DFT results

TiVCl6 (P-31m) by PBE+D3(BJ) -> computed Eg 0.00 eV